Computed values

r²SCAN+rVV10 gives Mg$_{5}$ZnTe$_{6}$ (space group No. 162) (+1% uniaxial strain parallel to [0001]) a strain energy of 0.710 meV atom⁻¹ and an axial stress under uniaxial loading (tensile positive) of 0.892 GPa.
HSE06 gives AgCuF$_{6}$ (space group No. 148) (biaxially strained by +2.4% in the (11$\bar{2}$0) plane, cell otherwise fixed) (remark: doubtful: two programs disagree under PBEsol) a strain energy of 4.830 meV atom⁻¹.
r2SCAN gives Si$_{5}$C$_{3}$ (space group No. 121) (+3% strain along the [001] axis, no transverse cell relaxation) a strain energy of 10.32 meV atom⁻¹ and an axial stress under uniaxial loading (tensile positive) of 8.855 GPa.
r2SCAN predicts that Hg4ZnS5 (space group I-4m2) (+1% uniaxial strain along [100], other dimensions held) has a strain energy of 0.688 meV atom⁻¹ and an axial stress under uniaxial loading (tensile positive) of 0.892 GPa.
LDA gives In$_{5}$P$_{4}$Sb (space group No. 119) (-3% biaxial strain parallel to (001)) a strain energy of 13.72 meV atom⁻¹ and a direction-averaged in-plane stress σ$_{ip}$ (positive for tension) of -2.841 GPa.
MACE-MPA-0 (machine-learned potential) predicts that Nb$_{2}$AuC (space group No. 166) (+1.5% biaxial strain parallel to (10$\bar{1}$0)) has a strain energy of 4.513 meV atom⁻¹ and a direction-averaged in-plane stress σ$_{ip}$ (positive for tension) of 3.142 GPa.
r2SCAN predicts that Ni$_{4}$Sn$_{5}$Ge$_{3}$ (space group No. 215) (+0.8% uniaxial strain parallel to [001]) has a strain energy of 0.458 meV atom⁻¹ and an axial stress under uniaxial loading (tensile positive) of 1.018 GPa.
OFR2 gives HfSiO$_{4}$ (space group No. 141) (+2% biaxial strain parallel to (100)) a strain energy of 13.78 meV atom⁻¹ and a direction-averaged in-plane stress σ$_{ip}$ (positive for tension) of 10.25 GPa.
PBEsol gives NaSbSe$_{2}$ (space group No. 166) (-1.5% biaxial strain parallel to (11$\bar{2}$0)) a strain energy of 2.874 meV atom⁻¹ and a direction-averaged in-plane stress σ$_{ip}$ (positive for tension) of -1.242 GPa.
SevenNet-l3i5 (machine-learned potential) gives Cu2ZnSiS4 (space group Pc) (+1.2% biaxial strain in the (100) plane) a strain energy of 1.820 meV atom⁻¹ and a direction-averaged in-plane stress σ$_{ip}$ (positive for tension) of 1.315 GPa.
r2SCAN predicts that Ba$_{2}$SrAs$_{2}$ (space group No. 164) (+0.75% biaxial strain parallel to (0001)) has a strain energy of 0.736 meV atom⁻¹ and a direction-averaged in-plane stress σ$_{ip}$ (positive for tension) of 0.435 GPa.
GFN1-xTB (tight binding) predicts that Ge$_{3}$Si (space group No. 156) (biaxially strained by +2% in the (0001) plane, cell otherwise fixed) has a strain energy of 9.757 meV atom⁻¹ and a direction-averaged in-plane stress σ$_{ip}$ (positive for tension) of 3.105 GPa.